GaZn2SbN4 (space group I-4m2) / r2SCAN+rVV10 / atomic volume 10.3 Å3/atom
InCo3 (space group P4/nmm) / r2SCAN meta-GGA / E_f 0.03 eV per atom
Pt5TiGe (space group P4/mmm) / r2SCAN meta-GGA / atomic volume 15.7 Å3/atom
B2 PdBe (space group Pm-3m) / r2SCAN meta-GGA / magnetic moment 0.00 μB per atom
Sn2LaBaN3 (space group C2/m) / r2SCAN meta-GGA / E_f -0.66 eV per atom
Ca5MgFe4C14O40 (space group P1) / r2SCAN+U / maximum local magnetic moment 3.95 Bohr magnetons / magnetisation μ_0M 0.00 T / E(lowest non-FM order) − E(FM) -13 meV per magnetic atom
Ni2Sb2Te5 (space group P3) / r2SCAN meta-GGA / magnetic moment 0.00 μB per atom
Mg3VN2Se2 (space group Cmcm) / r2SCAN+rVV10 (remark: the magnetic order is undecided) / magnetic moment 0.00 μB per atom
Pd5As3 (space group P21/m), compare: mixture / BEEF-vdW / BEEF-vdW formation energy -0.310 eV per atom / BEEF-vdW ensemble spread in E_form 0.083 eV per atom / ensemble spread of the energy of decomposition into competing phases 16 meV per atom / share of ensemble functionals that energetically favor it over the mixture of competing phases 56 %
HfCrO5 (space group Pnma) / r2SCAN+rVV10 / atomic volume 14.0 Å3/atom
Sr2GeO3 (space group P63cm) / r2SCAN meta-GGA / E_f -2.28 eV per atom
Cu2Sb (space group P4/nmm) / r2SCAN meta-GGA / ρ 8.53 g/cm^3 / cohesive energy 3.41 eV per atom / density of states at the Fermi level 0.273 per eV per atom; vs expt.: density = 8.339 g/cm³
FeCoSr4N4 (space group Amm2) / r2SCAN meta-GGA / atomic volume 17.9 Å3/atom
ordered Ga0.5Al0.5I2 (space group P21/c) / G₀W₀@r2SCAN / calculated E_g,dir − E_g (G0W0, no excitonic effects) 0.06 eV
Cu2HgO3 (space group C2/c) / HSE06 hybrid DFT / calculated bandgap 2.59 eV
Ni5Sc3La2 (space group P4/nmm) / r2SCAN meta-GGA / E_f -0.30 eV per atom